Compound & Space group & Case & Functional & Result \\
\hline
Mg$_{3}$Pt$_{2}$Au & P4/mmm, no. 123 & +1.5% equibiaxial strain in (110), other strain components zero & r2SCAN & density of electronic states g(E) within roughly 0.2 eV on either side of the Fermi level 0.241 states/eV per atom; energy relative to the unstrained structure 5.608 meV per atom; half-trace of the in-plane stress tensor (compression negative) 3.575 GPa \\
ordered Rb$_{0.5}$K$_{0.5}$BrF & Cmcm, no. 63 & +3% biaxial strain parallel to (100) & HSE06 & computed VBM–CBM gap 3.20 eV \\